{"formula": "LaCoC2", "sg": "Cc, monoclinic", "xc": "r2SCAN", "unit-cell edge length a [Å]": 5.463, "b-axis length [Å]": 5.465, "unit-cell parameter c [Å]": 7.403, "density [g/cm^3]": 6.824, "mean distance to the closest neighbouring atom [Å]": 1.854, "β (conventional cell) [°]": 102.3}
{"formula": "La4GeSb(001) surface", "sg": "P21/m, monoclinic", "case": "8.6 Å thin film", "xc": "HSE06", "N(E) within ~0.2 eV of EF [states/eV per atom]": 1.026}
{"formula": "SmRhO3(100) surface", "sg": "Pnma, orthorhombic", "case": "11.4 Å thin film", "xc": "MACE-MPA-0 (machine-learned potential)", "γ_surf [J/m^2]": 1.27}
{"formula": "PdAg2(001) surface", "sg": "Pnma, orthorhombic", "case": "18.1 Å thin film", "xc": "r2SCAN", "mean distance to the closest neighbouring atom [Å]": 2.764, "distance between the top and bottom atomic planes of the slab [Å]": 16.32, "min. internuclear distance [Å]": 2.699}
{"formula": "Al2BiSbO8", "sg": "Cmmm, orthorhombic", "case": "neutral Sb_Al, simulation box of 24 atoms", "xc": "PBEsol", "computed energy separation between the highest filled and lowest empty states [eV]": 0.000}
{"formula": "Bi2VSbO8", "sg": "I-4, tetragonal", "xc": "vdW-DF3-opt1", "computed bandgap [eV]": 2.31}
{"formula": "Hf4AuS8(001) surface", "sg": "F-43m, cubic", "case": "5.2 Å thin film", "xc": "MS-PBEl", "remark": "doubtful: it includes the strain energy of another functional's geometry", "γ_surf [J/m^2]": 0.40}
{"formula": "YGe2NbO8", "sg": "I-4m2, tetragonal", "case": "Bi_Ge (site 1 of 2), 1 out of 6", "xc": "PBEsol", "remark": "doubtful", "computed largest Eg near the Fermi energy [eV]": 1.084}